First-principles data

- KLiWO4 (I-4): RPA@r2SCAN (remark: doubtful: it includes the strain energy of another functional's geometry) formation enthalpy -2.28 eV atom⁻¹
- LiTaS3 (Pnma, No. 62), +2% biaxial strain in the (010) plane: CAM-B3LYP computed minimum direct band gap 4.352 eV
- Ba2BiH (P4/nmm, No. 129): evGW0@r2SCAN computed E_g 1.34 eV
- AuNiS2 (C2/c, No. 15): PBEsol+DMFT largest long-lived d-shell local moment in the paramagnetic state 0.280 μ_B, max. d-shell μ_inst 1.129 μ_B, mass enhancement factor 1.447
- ZnPtF6 (R-3, No. 148), on the lattice of NiPtF6: PBEsol average nearest-neighbor distance 1.947 Å, avg. NN distance at the Zn site (6 neighbors) 2.012 Å
- Mn6NiBi2 (P-62m, No. 189): PET-OMat-S (machine-learned potential) (remark: not the ground state) lowest ω_opt(Γ) (< 0 if imaginary) 46.64 cm-1
- Pd3Al (Pm-3m, No. 221), on the lattice of Pd3Sn: HSE06 DOS near E_F (about ±0.2 eV) 0.520 states/eV per atom, average v_F 5.232 10⁵ m/s
- Ti4MnMoNi2 (P4/mmm): LDA DOS near E_F (about ±0.2 eV) 0.793 states/eV per atom
- V5Cr3 (P4/mmm, No. 123), +2% uniaxial strain along [110]: mBEEF DOS near E_F (about ±0.2 eV) 1.075 states/eV per atom, strain-induced change in total energy 0.697 meV atom⁻¹, uniaxial stress σ (positive in tension) 0.836 GPa
- Zn2Gd (Fd-3m, No. 227): SevenNet-0 (machine-learned potential) (remark: not the ground state) formation enthalpy -0.33 eV atom⁻¹
- Ti3ZrRu4 (C2/m), on the lattice of Hf3ZrRu4: r2SCAN DOS near E_F (about ±0.4 eV) 0.322 states/eV per atom
- CSe2 (Pnma, No. 62), at 8 GPa: HSE06+D3 computed minimum direct band gap 1.535 eV
- BaSb3 (P21/c, No. 14), -3.6% biaxial strain in the (001) plane: PBEsol average volume per atom 33.4 Å³/atom
- Ba2InTe4 (P21/m, No. 11): r2SCAN average volume per atom 38.8 Å³/atom
- Hf3Si3N8 (R3, No. 146): r2SCAN formation enthalpy -1.29 eV atom⁻¹
- Au5In4Bi (P3m1, No. 156): r2SCAN computed E_g 0.00 eV